{"formula": "YCuAl4Ge2", "sg": "R-3m", "xc": "DFT-PBEsol", "V/N [Å^3/atom]": 18.5}
{"formula": "CaCu2Zn3O6", "sg": "P31m, No. 157", "xc": "DFT (LDA)", "magnetic moment per atom [μB/atom]": 0.17}
{"formula": "IrNi6", "sg": "R-3m, No. 166", "xc": "DFT (r2SCAN)", "formation energy per atom [eV per atom]": 0.06}
{"formula": "Sc2NbSbO8", "sg": "Cmmm, No. 65", "xc": "mTASK", "directional harmonic mean hole mass ⟨1/m_h*⟩⁻¹ [m₀]": 1.924}
{"formula": "CaHfNb2O8", "sg": "I-4m2, No. 119", "xc": "hybrid DFT (HSE06)", "formation energy per atom [eV per atom]": -3.04}
{"formula": "TiC", "sg": "P-6m2, No. 187", "xc": "hybrid DFT (HSE06)", "D(E) averaged from about 0.2 eV below to about 0.2 eV above E_F [states/eV per atom]": 0.112}
{"formula": "33R-SiC", "sg": "R3m", "case": "at 12 GPa", "xc": "DFT-PBEsol", "average electron effective mass [m₀]": 0.47, "measured": "SiC (phase not stated) at ambient pressure: electron mass = 0.6 m_e"}
{"formula": "Cr5Al2CN2", "sg": "R-3m, No. 166", "case": "spins alternating (11-20) planes", "xc": "GAM", "D(E) averaged from about 0.4 eV below to about 0.4 eV above E_F [states/eV per atom]": 0.686, "maximum local spin moment [μ_B]": 2.497}
{"formula": "Sr3PtIn3Sn2", "sg": "P-62m, No. 189", "xc": "hybrid DFT (HSE06)", "D(E) averaged from about 0.2 eV below to about 0.2 eV above E_F [states/eV per atom]": 0.317}
{"formula": "Na3Cl2Br", "sg": "P-3m1", "xc": "PBEsol+D3", "V/N [Å^3/atom]": 22.9}
{"formula": "Ba2SrCaP2O", "sg": "Cmme, No. 67", "xc": "SevenNet-0 (machine-learned potential)", "polycrystalline shear modulus in the Voigt-Reuss-Hill approximation [GPa]": 22.83, "aggregate Young's modulus Y (VRH) [GPa]": 59.23, "highest zone-center phonon frequency of the computed cell [cm-1]": 382.9, "relative energy vs. Immm ordering [meV/atom]": -10.11, "polycrystalline Poisson's ratio ν (Hill average)": 0.297, "longitudinal sound velocity v_l (polycrystalline) [km/s]": 4.359}
{"formula": "ZnSiO3", "sg": "R3c, No. 161", "xc": "vdW-DF", "remark": "without LO-TO splitting", "highest Γ-point phonon frequency [cm-1]": 782}